First-principles data

Task: estimate the r2SCAN meta-GGA result for the (110) surface of zinc-blende SiGe (d_slab = 7.9 Å, hydrogen termination).
Answer: ionization potential (IP) 4.72 eV

Task: estimate the r²SCAN+rVV10 result for the (001) surface of pyrite-type RuTe2 (12.8 Å thick film).
Answer: ionization potential (IP) 5.07 eV

Q: What does r²SCAN+D3(BJ) give for the (11-20) surface of wurtzite MgSe (P63mc) (6.3 Å film)?
A: The ionization potential (IP) is 6.30 eV.

Task: estimate the LAK result for the (100) surface of MgSiO3 (C2/m) (12.6 Å film).
Answer: ionization potential (IP) 8.13 eV

Q: What does DFT (PBE) give for a sheet of In2Ga2Se3Te (remark: doubtful)?
A: The ionization potential (IP) is 5.21 eV.

Q: What does HSE06 hybrid DFT give for an ultrathin sheet of GeSb2Te4 (R3m) (2 ML) (remark: doubtful)?
A: The ionization potential (IP) is 5.32 eV.

Q: What does r2SCAN meta-GGA give for the (110) surface of zinc-blende SnC (F-43m) (3.6 Å film, hydrogen-capped)?
A: The ionization potential (IP) is 5.13 eV.

Task: estimate the DFT (PBEsol) result for the (110) surface of SnSeS (Imma) (5.3 Å thick film).
Answer: ionization potential (IP) 5.68 eV

Q: What does PBE0@PBE give for an ultrathin sheet of Pb3SnO4 (I4mm) (2 ML) (remark: doubtful)?
A: The ionization potential (IP) is 4.54 eV.

Q: What does r2SCAN meta-GGA give for an ultrathin sheet of BiSbTe3 (P21/m) (2 ML)?
A: The ionization potential (IP) is 4.91 eV.

Q: What does vdW-DF-cx give for the (110) surface of diamond cubic Si (Fd-3m) (7.7 Å film, hydrogen-capped)?
A: The ionization potential (IP) is 4.85 eV.

Task: estimate the HSE06@PBE result for the (11-20) surface of A-type Y2O3 (3.6 Å thick film).
Answer: ionization potential (IP) 5.75 eV